First-principles data

## RhNi4Al5 (P4/mmm), (110) surface, 8.2 Å film
r2SCAN+rVV10 results
work function: 4.89 eV

## (11-20) hafnium lead carbide MAX phase surface, 6.7 Å thick
r2SCAN+rVV10+SOC results
remark: doubtful: it includes the strain energy of another functional's geometry
surface energy: 2.22 J/m2

## orthorhombic Zn3Cu3Au2 (Pmmm, no. 47)
PBEsol results
density of states within about 0.4 eV of the Fermi level: 0.278 states/eV per atom

## Ru5Pt (P-62m), Au substituting for Ru (next to 3 Pt and 9 Ru), 1 in 30
PBEsol results
substitution energy: 1.49 eV

## rhombohedral Y2MgGeO6 (R-3, no. 148)
HSE06 results
volume: 10.9 Å³/atom

## hexagonal In3Pd2Sc3 (P-62m, no. 189)
r2SCAN+SOC results
density of states within about 0.4 eV of the Fermi level: 0.546 states/eV per atom

## BaNiSi (P4/nmm), (100) surface, 10.0 Å film
WC results
density of states within about 0.2 eV of the Fermi level: 0.813 states/eV per atom

## (100) monoclinic SnTe5 surface (P2/m, no. 10), 5.5 Å thick
optB86b-vdW results
electron affinity: 5.61 eV